Calculations on an O atom (of a hydroxyl; neighbours Zn at 2.08 Å (which has 5 O), In at 2.16 Å (6 O); H at 0.976 Å; 0.98 Å from the defect) at interstitial H (charge +1; as a hydroxyl; nearest metals In at 2.4 Å, In at 2.4 Å, Ga at 2.4 Å, Zn at 2.6 Å and Zn at 3.2 Å) in amorphous In-Ga-Zn oxide (In:Ga:Zn = 3:1:2) (1 eV broadening, energy scale calibrated to ZnO's measured peak) with r2SCAN with a full core hole (remark: such values missed their lab check; a learned potential made the glass) yield an O K-edge XANES onset energy at σ = 0.25 Mb of 533.09 eV, an O K-edge XAS centroid (528–548 eV) of 539.11 eV, an O K-edge XAS peak position (1st of 2 peaks) of 535.7 eV and an energy of the 2nd of 2 maxima in the oxygen K-edge X-ray absorption spectrum of 540.3 eV.

Calculations on B substituting for Si at the coincidence interface of tetragonal MoSi2(110) with O-terminated α-quartz SiO2(0001) (one solute atom per 1.59 nm², matched at 9:7 surface cells, rotated by 19°, SiO2 strained by 4.4% and 4%) with r2SCAN (remark: this method missed its lab check; an idealized interface, with no sites tried inside the SiO2; the partner has distorted; the fracture surfaces are metastable; a lower, rearranged form isn't counted; the conductor would break within itself first; the bare oxygen-rich face may have a lower form) yield a Rice-Wang change in work of separation per solute atom, solute on the MoSi2 fracture surface (negative if embrittling) of 0.16 eV and a change in Griffith work of interfacial separation due to the solute, per unit area, solute on the MoSi2 free surface after cleavage of 0.02 J/m2.

Calculations on In-site Sr in InSb with r2SCAN+rVV10 yield a closest strontium–antimony distance, charge state +1 of 3.16 Å, a displacement of Sr from the lattice site in charge state +1 of 1.48 Å, a closest strontium–antimony distance, charge state -1 of 3.11 Å and a displacement of Sr from the lattice site in charge state -1 of 2.27 Å.

Calculations on RhCl(CO)2 adsorbed on Si-terminated MnP-type RhSi(011) (axes b < a < c) precovered with 3.8 N(CH3)2 per nm² (1.58 nm² cell) with optB88-vdW//rev-vdW-DF2 (remark: the same calculation in rev-vdW-DF2 missed its lab check on clean surfaces) yield a chemisorption or physisorption energy (negative if bound) of -3.34 eV.

With r2SCAN+rVV10+SOC, we obtain for free-standing 2H-MoSe2 monolayer with Pb at the Se site (remark: such values missed their lab check) an ε(+1/0) − Ev of 0.04 eV, an Ec − ε(+1/0) of 1.43 eV, a vacuum-referenced (+1/0) charge transition level of -5.44 eV, an ε(0/-1) − Ev of 1.07 eV, an Ec − ε(0/-1) of 0.39 eV and a vacuum-referenced (0/-1) charge transition level of -4.41 eV.

Calculations on C-site Cd in Si2CN4 (Aea2) with r2SCAN with HSE06 band edges (remark: a further charge may be stable) yield a highest thermodynamically stable charge state of 3 e and a lowest stable defect charge state of -2 e.

With r2SCAN on HSE06 geometries, we obtain for Hf-site Cr in ordered Hf0.5Zr0.5O2 (Pc) (polar orthorhombic phase, Hf and Zr in alternate (001) planes, charge -2, spin 2, about C1 symmetry, nucleus: O with 2 Zr at 1.95 to 2.05 Å and 1 Cr at 2.28 Å, 2.28 Å from the atom with the most spin) (remark: in a test radical the isotropic part was over 25% off the all-electron value) a Fermi contact hyperfine coupling a_iso of ¹⁷O of -12.2 MHz and an anisotropic ¹⁷O hyperfine coupling constant b (A∥ = a + 2b) of -1.17 MHz.

With transition-state theory on HSE06-D3(BJ)//r2SCAN+rVV10 with a ωB97M-V cluster correction, we obtain for the etch step (*N)3Si(NH2) + HCl(g) → (*N)3SiCl + NH3(g) (HCl replacing NH2) on β-Si3N4(10-10) with 4.5 NH2 and 4.5 NH per nm² (1.32 nm² cell) (remark: r2SCAN+rVV10 missed its lab check on barriers; a higher saddle may lie on the way; a lower path may exist; the saddle covers only a later part of the step) a log10 of the elementary-step rate per free surface site in s⁻¹ from the gas at p = 1 Torr and T = 600 °C of 1.5.